Simulation summary

crystal; symmetry; system; functional; cell volume per atom [Å³ per atom]
CaZn3SeTe3; R3m; at 4 GPa; LDA; 26.9